r²SCAN run on AuMg2Pd3 [P21/m] finished: ΔEf = -0.60 eV atom⁻¹
r²SCAN run on β-AsLi3O4 finished: ΔEf = -2.08 eV atom⁻¹; vs experiment: formation enthalpy = -1623.4 kJ/mol (orthorhombic, 298 K)